{"formula": "amorphous InGaZnO4", "case": "O atom (neighbours Ga at 1.90 Å (which has 3 O), Ga at 1.94 Å (5 O), Ga at 1.97 Å (4 O); 1.97 Å from the defect) at an O vacancy (charge +1; the missing O was bonded to 2 Ga and 1 Zn; nearest metals Ga at 1.1 Å, Zn at 2.1 Å, Ga at 2.8 Å, Ga at 3.0 Å and Ga at 3.2 Å)", "xc": "HSE06 on r²SCAN geometries", "remark": "a learned potential made the glass; this form is never the stable one in HSE06", "l = 0 component of the spin population in the atom's PAW augmentation sphere [electrons]": 0.007, "p-electron spin moment of the atom within its PAW sphere [electrons]": 0.066}
{"formula": "amorphous Ga-Zn-O with Ga:Zn = 1:1", "case": "Ga atom (neighbours O at 1.92, 1.96, 2.02, 2.08, 2.10 and 2.21 Å; nearest metal Zn at 2.96 Å; 4.66 Å from the defect) at an O vacancy (charge +1; the missing O was bonded to 1 Ga and 2 Zn; nearest metals Zn at 1.7 Å, Ga at 1.9 Å, Zn at 2.1 Å, Ga at 3.1 Å and Ga at 3.4 Å)", "xc": "HSE06 on r²SCAN geometries", "remark": "a learned potential made the glass; this form is never the stable one in HSE06", "l = 0 component of the spin population in the atom's PAW augmentation sphere [electrons]": 0.001, "p-electron spin moment of the atom within its PAW sphere [electrons]": 0.001, "d-orbital spin population in the atom's PAW sphere [electrons]": 0.000}
{"formula": "amorphous In-Ga-O with In:Ga = 1:5", "case": "Ga atom (neighbours O at 1.84, 1.88, 1.99, 1.99 and 2.05 Å; nearest metal Ga at 2.78 Å; 4.8 Å from the defect) at an O vacancy (charge +1; the missing O was bonded to 3 Ga; nearest metals Ga at 1.8 Å, Ga at 1.8 Å, Ga at 2.0 Å, Ga at 3.3 Å and Ga at 3.5 Å)", "xc": "HSE06 on r²SCAN geometries", "remark": "a learned potential made the glass; this form is never the stable one in HSE06", "l = 0 component of the spin population in the atom's PAW augmentation sphere [electrons]": 0.002, "p-electron spin moment of the atom within its PAW sphere [electrons]": 0.003, "d-orbital spin population in the atom's PAW sphere [electrons]": 0.001}
{"formula": "amorphous phase of In-Ga-Zn-O with 3:1:2 cation stoichiometry", "case": "O atom (neighbours Zn at 1.97 Å (which has 3 O), Zn at 1.99 Å (4 O), In at 2.18 Å (6 O), In at 2.26 Å (6 O); 3.05 Å from the defect) at an O vacancy (charge +1; the missing O was bonded to 3 In and 1 Zn; nearest metals Zn at 1.7 Å, In at 2.1 Å, In at 2.4 Å, In at 2.7 Å and In at 3.4 Å)", "xc": "r²SCAN", "remark": "a learned potential made the glass; it may ionize in a larger cell; this form is never the stable one in HSE06", "l = 0 component of the spin population in the atom's PAW augmentation sphere [electrons]": 0.006, "p-electron spin moment of the atom within its PAW sphere [electrons]": 0.046}